Computed values

According to r²SCAN+rVV10 shifted to the HSE06 gap, Sn₂K₂CsCl₇ [Imm2] has an onset of direct absorption at 1 per μm of 2.84 eV, a theoretical onset above band gap of 0.00 eV, an onset of direct absorption at 10 per μm of 3.29 eV, a direct absorption at 589 nm of 0.00 per μm and an efficiency of an ideal solar cell 0.5 μm thick by direct absorption of 6.6 %. According to r²SCAN shifted to the HSE06 gap, ZnAgF₃ [P4/mbm] has an onset of direct absorption at 1 per μm of 4.41 eV, a theoretical onset above band gap of 1.04 eV, an onset of direct absorption at 10 per μm of 6.41 eV, a direct absorption at 589 nm of 0.00 per μm and an efficiency of an ideal solar cell 0.5 μm thick by direct absorption of 0.2 %. According to r²SCAN shifted to the HSE06 gap, Ba7Sn(BO3)6 [R-3] has an onset of direct absorption at 1 per μm of 5.89 eV, a theoretical onset above band gap of 0.46 eV, an onset of direct absorption at 10 per μm of 6.89 eV, a direct absorption at 589 nm of 0.00 per μm and an efficiency of an ideal solar cell 0.5 μm thick by direct absorption of 0.0 %. According to r²SCAN+U shifted to the HSE06 gap, RbFeF4 [P4/mmm] has an onset of direct absorption at 1 per μm of 5.13 eV, a theoretical onset above band gap of 0.22 eV, an onset of direct absorption at 10 per μm of 5.87 eV, a direct absorption at 589 nm of 0.00 per μm and an efficiency of an ideal solar cell 0.5 μm thick by direct absorption of 0.0 %. At the r²SCAN shifted to the HSE06 gap level, TaPr₃O₇ [Cmcm] (remark: 4f levels left out) shows an onset of direct absorption at 1 per μm of 5.33 eV, a theoretical onset above band gap of 0.36 eV, an onset of direct absorption at 10 per μm of 5.67 eV, a direct absorption at 589 nm of 0.00 per μm and an efficiency of an ideal solar cell 0.5 μm thick by direct absorption of 0.0 %. At the r²SCAN shifted to the HSE06 gap level, Sc₂Ba₃Ge₄O₁₄ [C2] shows an onset of direct absorption at 1 per μm of 5.08 eV, a theoretical onset above band gap of 0.39 eV, an onset of direct absorption at 10 per μm of 6.39 eV, a direct absorption at 589 nm of 0.00 per μm and an efficiency of an ideal solar cell 0.5 μm thick by direct absorption of 0.0 %. At the r²SCAN+rVV10 shifted to the HSE06 gap level, C₇H₆O₄S [P2₁/c] shows an onset of direct absorption at 1 per μm of 3.84 eV, a theoretical onset above band gap of 0.02 eV, an onset of direct absorption at 10 per μm of 3.92 eV, a direct absorption at 589 nm of 0.00 per μm and an efficiency of an ideal solar cell 0.5 μm thick by direct absorption of 0.2 %. At the r²SCAN+rVV10 shifted to the HSE06 gap level, Ti(SO₄)₂·2H₂O [P2₁/c] shows an onset of direct absorption at 1 per μm of 4.17 eV, a theoretical onset above band gap of 0.05 eV, an onset of direct absorption at 10 per μm of 4.37 eV, a direct absorption at 589 nm of 0.00 per μm and an efficiency of an ideal solar cell 0.5 μm thick by direct absorption of 0.0 %.